First-principles data

The (100) surface of Pt2ZnGa2 [P4/mbm] (6.9 Å film) was studied in PBEsol, where its density of states within about 0.2 eV of the Fermi level equals 0.301 states/eV per atom.
The (110) face of HfIrCuAl intermetallic [F-43m] (11.0 Å thick) was studied in r2SCAN, where its density of states within about 0.2 eV of the Fermi level equals 0.481 states/eV per atom.